Calculated properties

| crystal | symmetry | case | functional | result |
|---|---|---|---|---|
| N1 Ti1 V2 | #129 | - | r²SCAN | formation energy -1.01 eV per atom |
| Li2 Ni1 O3 | #12 | temperature: 600, carriers: holes, doping: 19 | r2SCAN+U | ratio of the best axis's peak power factor with holes at 600 K by AMSET to the worst axis's at that doping 2.2; peak figure of merit with holes at 600 K for an assumed lattice 0.19; holes' deformation potential 1.0 eV; electronic permittivity, as AMSET was given it 6.6; static permittivity, as AMSET was given it 15.8 |
| Ag2 O11 Ta4 | #167 | - | r2SCAN with the gap of HSE06, with independent particles | film's extinction coefficient k at 365 nm 0.00; film's refractive index n at 365 nm 2.42 |
| O8 Sr2 Ti3 | #12 | - | r2SCANh | volume 13.2 Å³ per atom |
| Mg2Ga2S5 | P-3m1 | - | r2SCAN+rVV10 | shear modulus 27 GPa; Young's modulus 68 GPa |
| Li4Ca2MgSi2N6 | C2/m | - | Boltzmann equation in r2SCAN | share of the lattice thermal conductivity that is tunnelling between modes at 300 K by the Boltzmann equation in r2SCAN 7.00 %; ratio of the best direction's lattice thermal conductivity to the worst's at 300 K by the Boltzmann equation in r2SCAN 1.67; lattice thermal conductivity in its worst direction at 300 K by the Boltzmann equation in r2SCAN 5.95 W/(m K); mean width of the phonons, as a share of their frequency, at 300 K by the Boltzmann equation in r2SCAN 2.20 %; mean lattice thermal conductivity in r2SCAN at 300 K 7.4 W/(m K) |
| Nb1 P1 Se1 | #71 | - | GGA-PBEsol | bulk modulus 143 GPa |
| B2 C2 Mg1 | #58 | - | Meep, on r2SCAN with the gap of HSE06 | wire-grid extinction ratio at 248 nm 28.5 dB; wire-grid transmittance at 248 nm 45 % |